Calculated properties

PBEsol predicts that intermetallic ScCu₄Sn in F-43m has a density of states within about 0.2 eV of the Fermi level of 0.674 states/eV per atom.
r²SCAN predicts that Zr2RhCu3Al2 in P3m1 has a density of states within about 0.2 eV of the Fermi level of 0.540 states/eV per atom.
MGGAC gives the scandium copper tantalum oxide ScCu₂TaO₆ in R3 a density of states within about 0.2 eV of the Fermi level of 0.780 states/eV per atom, a spin polarisation near the Fermi level of -11.57 % and a largest spin moment on one atom of 0.631 μB.
LDA+U predicts that the rubidium uranium bromide Rb₂UBr₆ in Fm-3m (remark: doubtful) has a density of states within about 0.2 eV of the Fermi level of 0.916 states/eV per atom and a spin polarisation near the Fermi level of 100 %.
LDA predicts that the strontium hafnium tin sulfide Sr₂HfSnS₆ in P4mm has a density of states within about 0.2 eV of the Fermi level of 0.130 states/eV per atom.
r²SCAN predicts that the manganese nitride Mn₄N₃ in I4/mmm has a density of states within about 0.2 eV of the Fermi level of 0.505 states/eV per atom, a spin polarisation near the Fermi level of -16.56 % and a largest spin moment on one atom of 2.940 μB.
HSE06 gives intermetallic Ti₂ZnGa₃ in Cmmm (-1% uniaxial strain along [100]) a density of states within about 0.2 eV of the Fermi level of 0.307 states/eV per atom.
AM05 gives Sc4PSe3 in I4/mmm (on the lattice of Sc4AsSe3) a density of states within about 0.2 eV of the Fermi level of 0.434 states/eV per atom.
HSE06 predicts that intermetallic PtCo₃Ni in R3m (remark: doubtful: the cell isn't fully relaxed) has a density of states within about 0.2 eV of the Fermi level of 0.310 states/eV per atom, a spin polarisation near the Fermi level of -17.98 % and a largest spin moment on one atom of 2.230 μB.
LDA predicts that intermetallic YNi₂Zn in Pmma (+3.6% shear strain between [100] and [001]) has a density of states within about 0.2 eV of the Fermi level of 0.704 states/eV per atom.
rSCAN gives intermetallic NbPd₂Al in P4/mmm a density of states within about 0.2 eV of the Fermi level of 0.586 states/eV per atom and a mean Fermi velocity of 4.950 10⁵ m/s.
rev-vdW-DF2 predicts that the titanium vanadium carbide Ti₂V₂C₃ in R3m (+2% biaxial strain in the (0001) plane, other dimensions held) has a density of states within about 0.2 eV of the Fermi level of 0.546 states/eV per atom.